Simulation summary

formula; space group; functional; remark; ΔE_mix vs. I-4 AgInGeS4 and I-4 AgInGeTe4 [meV/atom]
AgGeInS2Te2; C2; HSE06 hybrid DFT; doubtful: it includes the strain energy of another functional's geometry; 18.43